PET-OMat-S (machine-learned potential) predicts that a neutral N vacancy (site 2 of 4) in TiMoN2 (P3m1) (32-atom cell, from the pure elements) has an E<sub>form</sub> of 1.4 eV.
r2SCAN gives the (110) face of intermetallic Li<sub>2</sub>AuGa (F-43m) (6.5 Å film) a density of states within about 0.2 eV of the Fermi energy of 0.392 states/eV per atom.
PBE gives a neutral interstitial fluorine atom in barium zirconium tin oxide (Ba<sub>2</sub>ZrSnO<sub>6</sub>) (P4/mmm) (30-atom cell) a total spin moment per cell of 1 μB and a largest single-site spin moment (m<sub>max</sub>) of 0.327 μB.
PBEsol gives the (100) face of niobium arsenide (NbAs) (I4<sub>1</sub>md) (8.6 Å film) a work function Φ of 4.6 eV.